DFT results

crystal; space group; method; result
La7YAl8O24; Pm-3m, No. 221; DFT (r2SCAN); "nearest-neighbour bond length d(Al–O) 1.88 Å; nearest-neighbour bond length d(Y–O) 2.64 Å; nearest-neighbour bond length d(La–O) 2.66 Å"
YbBO3; R-3c; DFT (r2SCAN); computed energy gap 0.78 eV
AgI4; P1; r2SCAN+rVV10; "electron effective mass for density of states calculations 1.8 m_e; electron effective density of states (Nc) at room temperature 5.9e+19 cm^-3; energy offset of the second conduction band from the first 0.28 eV; hole effective mass 1.2 m_e; valence band DOS mass 2.3 m_e; 300 K effective density of valence-band states NV 8.8e+19 cm^-3"
HfMoCr4; F-43m; DFT (r2SCAN); "PDOS(EF) of hafnium 5d orbitals per eV per atom of Hf 0.50; PDOS(EF) of molybdenum 4d orbitals per eV per atom of Mo 0.75; PDOS(EF) of chromium 3d orbitals per eV per atom of Cr 0.90"
Sc2Pt2GeSi3; Cm, No. 8; DFT (r2SCAN); "Ge 4p electron count per atom (filled states) 2.9; normalized first moment of the occupied Ge 4p projected density of states about EF -4.05 eV; Si 3p electron count per atom (filled states) 2.9; normalized first moment of the occupied Si 3p projected density of states about EF -4.41 eV"
KSrBeCl5; C2/c, No. 15; r2SCAN+rVV10; electron band mass 0.48 m_e
K2CuHCl6; P21/c; r2SCAN+rVV10; "⟨V_Bader⟩(K) 21.6 Å³; ⟨V_Bader⟩(Cu) 12.0 Å³; ⟨V_Bader⟩(H) 2.6 Å³; ⟨V_Bader⟩(Cl) 30.3 Å³"
La6RuPd2; P21/c, No. 14; DFT (r2SCAN); "nearest-neighbour bond length d(La–Ru) 2.77 Å; nearest-neighbour bond length d(La–Pd) 2.97 Å"